DFT results

- Ga2AlAs2Sb (Imm2, No. 44), -2.25% axial strain in the [100] direction: GW (G0W0@PBE) calculated smallest direct gap 1.103 eV
- KTiSSe (Pmm2, No. 25): GGA-PBE calculated band gap 0.0 eV
- stannite Cu2HgSiTe4 (I-42m): GGA-PBEsol (remark: doubtful: the gap is so narrow that the bands may be crossed or inverted) calculated smallest direct gap 0.031 eV
- K2NiF4-type strontium orthostannate (I4/mmm, No. 139), ε_biax = -0.5% in the (001) plane: rigid-ion Morse (force field) volume 15 Å³ per atom
- Y2TaNbO8 (C2, No. 5), -2.4% axial strain in the [100] direction: GGA-PBEsol energy relative to the unstrained cell 4.729 meV/atom, uniaxial stress, positive in tension -5.224 GPa
- InAlSb2 (Cm, No. 8), ε_biax = +0.75% in the (010) plane: GGA-PBEsol lattice constant a 16.75 Å, lattice constant b 4.450 Å, lattice constant c 10.75 Å, density 4.979 g/cm³, mean distance to the nearest neighbour 2.715 Å, shortest distance from Al to its first shell of neighbours 2.658 Å
- Bi2Se3, sheet: DFT-LDA calculated smallest direct gap 1.204 eV
- Sn2GeSi3N8 (Pm, No. 6), ε_biax = -3% in the (001) plane: SevenNet-l3i5 (machine-learned potential) energy relative to the unstrained cell 20.78 meV/atom, mean in-plane stress, positive in tension -8.729 GPa
- SnGeSi2O8 (Cmm2, No. 35), -1% axial strain in the [100] direction: HSE06@PBE calculated smallest direct gap 4.046 eV
- Zr3Co3Ge2Si (P-6): SevenNet-l3i5 (machine-learned potential) volume 15 Å³ per atom
- WMo2CrN4 (P3m1, No. 156): MACE-MPA-0 (machine-learned potential) lowest optical phonon at the zone centre (negative if imaginary) 100.6 cm⁻¹
- TaNbC2 (P-6m2, No. 187): r²SCAN formation energy -0.6 eV per atom
- CuCr4VS8 (F-43m, No. 216), ε_biax = +1.5% in the (001) plane: GGA-PBE (remark: not the ground state) largest spin moment on one atom 2.851 μB, energy relative to the unstrained cell 2.996 meV/atom, mean in-plane stress, positive in tension 1.893 GPa
- CaHgGeSb2 (P-6m2), -0.8% biaxial strain in the (0001) plane: GGA-PBEsol volume 30 Å³ per atom
- AuCoF3 (R-3c, No. 167): PBE+U largest spin moment on one atom 2.820 μB
- D019 Fe3Sn, (0001)-layered antiferromagnetic order: revPBE density of states within about 0.2 eV of the Fermi level 0.904 states/eV per atom, largest spin moment on one atom 2.200 μB [measured: Fe3Sn (D0_19, P63/mmc): ordered moment = 2.27 μB (for Fe, 77 K)]
- In5Al2N7 (C2, No. 5): PET-OMat-S (machine-learned potential) lowest optical phonon at the zone centre (negative if imaginary) 109.1 cm⁻¹
- SnSiC2 (P63mc, No. 186), P3m1 chemical order, 50% hetero-pairs: HSE (remark: doubtful: it includes the strain energy of another functional's geometry) energy relative to the P3m1 order with 25% unlike pairs -17.89 meV/atom
- diopside (calcium magnesium metasilicate) (C2/c, No. 15): r²SCAN calculated smallest direct gap 6.133 eV
- zinc blende cadmium selenide (F-43m, No. 216), +0.5% axial strain in the [110] direction: DFT-LDA density 5.831 g/cm³, mean distance to the nearest neighbour 2.606 Å, shortest distance from Se to its first shell of neighbours 2.606 Å, longest distance from Se to its first shell of neighbours 2.607 Å, mean transverse strain -0.195 % [measured: unstrained CdSe (sphalerite, F-43m): density = 5.674 g/cm³]
- ScSn2TaO6 (Amm2, No. 38): MACE-MPA-0 (machine-learned potential) shear modulus (Hill average) 30.74 GPa, Young's modulus (Hill average) 82.88 GPa, Poisson's ratio (Hill average) 0.348, longitudinal speed of sound in a polycrystal 4.540 km/s, transverse speed of sound in a polycrystal 2.191 km/s, elastic Debye temperature 300.6 K
- CoNi2Al (R-3m), on the lattice of CoCu2Al: GGA-PBEsol density of states within about 0.2 eV of the Fermi level 1.018 states/eV per atom, mean Fermi velocity 2.825 10⁵ m/s, spin polarisation near the Fermi level -51.83 %, largest spin moment on one atom 1.737 μB
- wurtzite gallium arsenide (P63mc, No. 186): GGA-PBE elastic Debye temperature 322.4 K [measured: GaAs (F-43m): Debye temperature = 344 K (0 K)]
- Si2GeSn (P-4m2, No. 115), -2% axial strain in the [001] direction: GGA-PBEsol (remark: doubtful: the gap is so narrow that the bands may be crossed or inverted) calculated smallest direct gap 0.117 eV